Calculated properties

## reaction [La(C$_{4}$H$_{5}$O$_{6}$)(H$_{2}$O)$_{7}$]²⁺ ⇌ [La(C$_{4}$H$_{4}$O$_{6}$)(H$_{2}$O)$_{7}$]⁺ + H⁺ in aqueous solution, ligand, in any protonation state: L-tartrate
ωB97M-V/C-PCM//B3LYP-D4 with no outer waters and a literature proton hydration energy results
remark: the same calculation in ωB97M-V/SMD missed its lab check
acid ionization constant (pK_a) at 25 °C: -11.0

## h-boron nitride, N-on-B antisite defect, spin-polarized, total moment 0 μB at charge state 0 and 1 μB at charge state -1
hybrid DFT (HSE06) results
remark: the same atoms are lower as another defect
mass-weighted displacement ΔQ between charge states 0 and -1: 3.27 amu^½ Å
maximum atomic displacement between charge states 0 and -1: 0.62 Å

## unfunctionalized AlN(10$\bar{1}$0), ordered monolayer of the carboxylic acid C9H18O2 (R-COOH → RCOO* + H*, R = octyl, H* on a surface anion), areal density 3.24 nm⁻², 1-molecule supercell
r2SCAN+rVV10 on rev-vdW-DF2 geometries results
remark: this kind of calculation missed its lab check; such changes were mostly too negative
work function change upon coating (vacuum level shift, no band bending): -1.56 eV

## reaction 9/4 Pt(s) + O3(g) → 3/4 Pt3O4(s)
RPBE//rev-vdW-DF2 results
remark: not checked against measurements
ΔE$_{rxn}$ (electronic): -3.02 eV
ΔG at 200 °C with each gas at 1 bar: -1.95 eV
ΔG at 300 °C with each gas at 1 bar: -1.74 eV
ΔG at 400 °C with each gas at 1 bar: -1.54 eV

## monoclinic arsenic selenide (P2$_{1}$/c), As-site K, Wyckoff position 4e, coordinated by 3 Se at 2.42 Å on average
r2SCAN+rVV10 results
nearest-neighbor K-Se distance (charge state 0): 3.12 Å
K off-site displacement, q = 0: 1.09 Å
nearest-neighbor K-Se distance (charge state -2): 3.09 Å
K off-site displacement, q = -2: 0.87 Å

## sodium-doped tetragonal Hf$_{0.5}$Zr$_{0.5}$O$_{2}$ (space group P42/nmc) with Na on 6.25% of its cation sites and compensating vacancies on 4.69% of its O sites, 0 GPa, Hf$_{15}$Zr$_{15}$Na$_{2}$O$_{61}$ quasirandom supercell, single configuration
DFT (PBEsol) results
remark: the same calculation in r2SCAN+rVV10 missed its lab check; the tetragonal cell is distorted, and is tetragonal only on average; linear only in small fields
direction-averaged clamped-strain static permittivity: 30.0
minimum principal value of the static relative permittivity tensor at fixed strain: 27.8
intermediate principal component of the static permittivity tensor (clamped): 29.7
largest eigenvalue of the static dielectric tensor at fixed strain: 32.5

## CdF2(111), reaction Cd* + F* + H(Me2amd)(g) → Cd(Me2amd)* + HF(g) (Me2amd = N,N'-dimethylacetamidinate) at a top Cd atom (originally bonded to 7 F), 1.50 nm² cell
ωB97M-V//r2SCAN+rVV10 results
remark: not checked against measurements; a state may be metastable
energy of reaction for ligand uptake: 0.19 eV

## clean monoclinic HfO$_{2}$($\bar{1}$11) surface, F atom (bonded to Hf of the surface) of reacted hexafluorobutadiene (split into C4F5 (on Hf and O) and F (on Hf)), adsorbed at a surface density of 0.76 × 10¹⁴ per cm²
PBEsol ΔSCF on r2SCAN+rVV10 geometries results
remark: not checked against measurements; other products may be lower
F 1s chemical shift referenced to F bonded to C in gas-phase C$_{4}$F$_{6}$ (F–C 1.35 Å): -4.89 eV

## amorphous In-Ga-Zn oxide (In:Ga:Zn = 2:1:2), O atom (bonded to 2 Ga and 1 Zn; 2.91 Å from the defect) at an O vacancy with one H 3.5 Å away (charge -1; as H on metal; the missing O was bonded to 1 In, 1 Ga and 1 Zn; the metals nearest to the vacant site are Zn at 1.7 Å, In at 1.9 Å, In at 2.4 Å, Zn at 3.3 Å and In at 3.4 Å)
LAK on r2SCAN geometries results
remark: such values missed their lab check; a learned potential made the glass; it may ionize in a larger cell; metals trap two of the electrons, and in HSE06 such forms are almost never as stable as charge +1
C_Q(¹⁷O): 4.26 MHz

## HfZrO4 (Pc), Co on Hf's site, polar orthorhombic phase, Hf and Zr in alternate (001) planes, charge 0, spin 5/2, about C1 symmetry, nucleus: O with 1 Co at 2.09 Å, 1 Hf at 2.10 Å and 2 Zr at 2.12 to 2.23 Å, 2.09 Å from the atom with the most spin
r2SCAN on HSE06 geometries results
remark: a lower, rearranged state exists
C$_{Q}$(¹⁷O): -1.15 MHz
∫(ρ↑ − ρ↓) dV over the atom's Voronoi cell: 0.117 electrons

## Hf$_{0.5}$Zr$_{0.5}$O$_{2}$:Er (Pca2₁, 6.25% cation-site substitution, 1.56% of O sites vacant for charge balance), (111) thin film, in-plane biaxial strain +2%, one Hf$_{15}$Zr$_{15}$Er$_{2}$O$_{63}$ quasirandom supercell, homogeneous ferroelectric switching with the path passing through the tetragonal polymorph
r2SCAN+rVV10 results
remark: not checked against measurements
activation barrier for ferroelectric switching: 32.1 meV per formula unit
energy of the polarization-reversed state with respect to the starting state, for a fixed dopant arrangement: 9.3 meV per formula unit
switched charge density along c divided by two (P$_{s}$): 43.5 μC/cm²
spontaneous polarization along the film normal: 24.7 μC/cm²

## reaction Ru(cymene)(tmm)* + O* → Ru(cyclo[C(CH(CH3)2)CHCHC(CH2)CHCH])(tmm)* + OH* on Ru(0001) precovered with 5.0 O per nm², 1.59 nm² cell, cymene: p-cymene, tmm: trimethylenemethane
rev-vdW-DF2 results
transition-state C–H bond length for the bond being broken: 1.39 Å
r(H···O) of the newly forming bond in the transition structure: 1.34 Å
imaginary frequency of the transition state (magnitude, rigid slab): 1555 cm^-1
net charge on the adsorbate at the saddle point (Bader partitioning): -0.57 e
ΔZPE‡ (forward): -0.19 eV

## reaction Si$_{3}$H$_{8}$* → SiH$_{3}$SiH$_{2}$* + SiH$_{3}$* on Co/Si-terminated CoSi(100) precovered with 2.6 acac per nm², 1.56 nm² cell, acac: acetylacetonate
rev-vdW-DF2 results
remark: this method missed its lab check on clean surfaces' barriers
activation barrier for the back reaction starting from separately adsorbed products: 0.77 eV
apparent activation barrier, referenced to the gas-phase reactant: -0.48 eV

## amorphous indium tin zinc oxide (In:Sn:Zn = 3:1:2 in atomic ratio) with interstitial hydrogen, S5 (145-atom structural model)
DFT (r2SCAN) results
remark: a learned potential made the glass; not checked against measurements; the RPA puts such levels lower in energy; the trap may ionise in a larger cell
depth of the thermodynamic transition level ε(+1/-1) below the CBM, using the most stable site for each charge: -0.99 eV

## gallium(III) nitride (P6$_{3}$mc), struck Ga lattice atom, wurtzite, PKA bonded to 4 N, 192-atom supercell at 0 K, recoil direction [-0.73 1 -0.27 -0.28], 43° from the direction to a bonded neighbor, impact parameter 1.0 Å with the N atom 3.6 Å ahead, single trajectory at a PKA energy of 61.6 eV
r2SCAN molecular dynamics results
distance of the primary knock-on atom (PKA) from its initial position at 5.17 fs: 0.67 Å
distance of the primary knock-on atom (PKA) from its initial position at 7.8 fs: 0.99 Å
distance of the primary knock-on atom (PKA) from its initial position at 11.43 fs: 1.42 Å
distance of the primary knock-on atom (PKA) from its initial position at 17.21 fs: 2.06 Å
distance of the primary knock-on atom (PKA) from its initial position at 25.97 fs: 2.80 Å
distance of the primary knock-on atom (PKA) from its initial position at 38.97 fs: 3.49 Å

## N$_{2}$H$_{4}$ on unpassivated, bare Cu(100), non-dissociative adsorption, θ = 0.99 nm⁻²
rev-vdW-DF2 results
shortest N_ads–Cu_surf bond distance: 2.13 Å

## amorphous oxide of In and Zn in the atomic ratio 5:1, O atom (bonded to 2 In and 1 Zn; 2.81 Å from the defect) at an O vacancy holding one H (charge +1; as H on metal; the missing O was bonded to 2 In and 1 Zn; nearest metals Zn at 1.9 Å, In at 2.2 Å, In at 2.5 Å, Zn at 3.2 Å and In at 3.2 Å)
DFT (r2SCAN) results
remark: such values missed their lab check; a learned potential made the glass
C_Q(¹⁷O): -3.92 MHz
EFG asymmetry parameter η: 0.66

## sapphire (aluminum oxide), complex of a H interstitial and Al-site Hf, charge +1, spin 1/2, about C1 symmetry, nucleus: Al with 6 O at 1.84 to 2.01 Å, 3.49 Å from the atom with the most spin
PBEsol on HSE06 geometries results
remark: this charge is never the stable one; the isotropic part lacks core polarization
isotropic ²⁷Al HFCC: 7.76 MHz
b(²⁷Al) = (A$_{∥}$ − A$_{iso}$)/2: 1.09 MHz

## a-SiO$_{2}$, 2.1 –OSiMe3 + 2.1 –OH per nm², one impact of a neutral 50 eV Ar atom, perpendicular incidence, path 1.65 Å from H lying 1.5 Å above the top and 0.92 Å from O lying 1.2 Å below the top, slab temperature 0 K
r2SCAN molecular dynamics results
remark: the total energy wasn't well conserved; the slab is thin for this impact; one trajectory, not a mean; a learned potential made the glass
final kinetic energy of the remaining atoms after 439 fs: 13.53 eV
final ΔE$_{pot}$ (t = 439 fs): 15.92 eV
dissipated energy E$_{diss}$ from damping that mimics the surrounding solid (end of run, 439 fs): 19.17 eV

## amorphous InGaZnO$_{4}$ quenched at 3 K/ps, Ga atom (bonded to 5 O at 1.87 to 2.14 Å), defect-free, melt-quenched sample 6
DFT (r2SCAN) results
remark: such values missed their lab check; a learned potential made the glass
⁷¹Ga quadrupolar coupling constant C_Q: -17.3 MHz
EFG asymmetry parameter η: 0.45

## Ta at the coincidence interface of Cu(111) with Ta-terminated trigonal Ta2N(0001), one solute atom per 0.72 nm², with Ta$_{2}$N strained -1.2% and -1.2% to fit a 13:9 surface-cell match at 13.9° rotation
DFT (PBEsol) results
remark: the same calculation in r2SCAN missed its lab check; an idealized interface, with no sites tried inside the Ta2N; the conductor would break within itself first
Rice-Wang ΔW$_{sep}$ per solute, solute retained on the cleaved Cu surface (< 0 embrittling): 0.35 eV

## Ag on C(111) diamond fully capped with H (one per top C atom), single-adatom limit
HSE06+D3(BJ)//r2SCAN+rVV10 results
remark: the same calculation in r2SCAN+rVV10 missed its lab check on metal adatoms
adsorption energy referenced to the isolated gas-phase atom (negative if bound): -0.360 eV

## Sc-doped InGaZnO$_{4}$ (R3m, 6.25% of Zn sites, 7.7×10²⁰ cm⁻³), crystalline, Ga and Zn in distinct layers, ordered neutral dopants, lattice constants fixed at pristine r2SCAN values, SOC neglected
DFT (r2SCAN) results
remark: the same calculation in HSE06 missed its lab check
Moss–Burstein shift from rigid-band filling of the pure host to the same electron concentration: 1.005 eV
m*$_{e}$,opt of the undoped host in the RBA at matched carrier density: 0.391 m0
unscreened free-carrier plasma energy from rigid filling of the undoped host's conduction bands to the same electron concentration: 1.64 eV

## thermal (plasma-free) ALD of Ni on Ni(111), NiCl$_{2}$ + HCHO chemistry, doses: 10 Pa for 2 s then 100 Pa for 10 s, with 5 s purges
a mean-field microkinetic model on optB88-vdW//rev-vdW-DF2 (worse than guessing on published processes) results
remark: this model missed its lab check; growth may be false or begin too cold, as the functionals may put it too far downhill; saturation is unsure, as dense layers rebuild the surface; self-limited growth
net Ni atom uptake per ALD cycle at 300 °C: 3.4 atoms/nm²

## first intermediate in the aqueous cleavage of the Si-H bond of SiH2(OH)-H by F⁻, 3 further explicit waters, etchant at 1 mol/L, associative path; at this point: adduct
ωB97M-V/SMD//B3LYP-D4 results
Wiberg bond order (WBO) of the silicon–hydrogen bond to the leaving group: 0.89
partial charge on the central Si from IAO population analysis: 1.07 e
partial charge on the leaving hydrogen from intrinsic atomic orbital analysis: -0.23 e
Si–F Wiberg index for the newly created bond: 0.41

## a-Ga$_{2}$O$_{3}$, Ga atom (neighbours O at 1.82, 1.88 and 1.92 Å; H at 1.54 Å; nearest metal Ga at 3.15 Å; 1.54 Å from the defect) at an O vacancy holding one H (charge -1; as H on metal; the missing O was bonded to 3 Ga; nearest metals Ga at 1.7 Å, Ga at 1.9 Å, Ga at 2.1 Å, Ga at 3.1 Å and Ga at 3.3 Å)
LAK on r2SCAN geometries results
remark: such values missed their lab check; a learned potential made the glass; metals trap two of the electrons; includes a lasting rearrangement of the glass
⁷¹Ga quadrupolar coupling constant C_Q: -26.3 MHz
EFG asymmetry parameter η: 0.61

## the reaction Mo(PF3)6(g) + O2(g) → Mo(s) + 2 POF3(g) + 4 PF3(g)
ωB97M(2) with measured sublimation enthalpies results
remark: the same calculation in ωB97M-V missed its lab check
Δ$_{r}$H(298 K): -2.90 eV

## intermediate in the aqueous cleavage of the Si-N bond of Si(CH3)(NH2)2-NHSiH3 (a cluster model of SiCN) by OH⁻ with N(CH3)4⁺, 3 further explicit waters, etchant at 1 mol/L, its parts already together, associative path; at this point: adduct
ωB97M-V/SMD//B3LYP-D4 results
Wiberg bond order (WBO) of the silicon–nitrogen bond to the leaving group: 0.73
partial charge on the central Si from IAO population analysis: 1.64 e
partial charge on the leaving nitrogen from intrinsic atomic orbital analysis: -1.16 e
Si–O Wiberg index for the newly created bond: 0.45

## aqueous conversion of [Hf(C8H4O4)(OH)2(H2O)3] (distorted pentagonal bipyramidal, singlet, ligand bound by 2 carboxyl O) to [Hf(C8H4O4)(OH)2(H2O)2] (octahedral, singlet, ligand bound by 2 carboxyl O), balanced by liquid water; ligand, in any protonation state: phthalate
ωB97M-V/SMD//B3LYP-D4 with no outer waters results
remark: not checked against measurements
standard Gibbs energy difference (products − reactants) at 25 °C: -9.0 kJ/mol

## surface reaction Rh(CH$_{2}$CHCH$_{2}$)* + O* = Rh* + CH$_{2}$CH(CH$_{2}$)O* on the (100) facet of Rh
harmonic transition-state theory on rev-vdW-DF2 results
remark: this method missed its lab check on barriers; the saddle is only one stage's, and another may be higher; DFT didn't follow the whole path
base-10 logarithm of the per-site forward rate constant in s⁻¹ at 200 °C and unit coverages: -6.5
base-10 logarithm of the per-site forward rate constant in s⁻¹ at 300 °C and unit coverages: -3.4
base-10 logarithm of the per-site forward rate constant in s⁻¹ at 400 °C and unit coverages: -1.3
log10 of the reverse rate coefficient in s⁻¹ per surface site at 300 °C, for unit coverages of the reacting species: 3.1

## ordered Sc$_{0.125}$Al$_{0.875}$N (Cm), Al-site Au, alloy with ordered site occupancy, 2a crystallographic site with 4 adjacent nitrogen atoms, 1.91 Å away on average
hybrid DFT (HSE06) results
remark: a further charge may be stable
minimum stable charge q$_{min}$: -2 e

## amorphous GeSe2, one triplet O2 molecule, at one cell's bottleneck, centred 2.46 Å from the nearest atom of the undisturbed glass, closest contact O to Se 2.88 Å
rev-vdW-DF2 on r2SCAN+rVV10 geometries results
remark: not checked against measurements; a learned potential made the glass; the search can miss sites where the gas takes an electron or reacts; the top is approximate, as no saddle converged
permeation barrier (highest point on the lowest-barrier path through the glass, relative to the free gas): 0.30 eV
diffusion barrier (highest point on the lowest-barrier path through the glass, relative to the lowest-energy site): 0.56 eV